Computed values

When Cl on the Ni site at the Σ11 (113)[1-10] symmetric tilt grain boundary in fluorite NiSi2 (one solute per 0.72 nm² of boundary area) is calculated with RPBE (remark: not checked against measurements; the solute relaxes over 1 Å off that site), the energy of the solute at its most stable segregation site minus that on a substitutional site in bulk NiSi2 is -2.31 eV.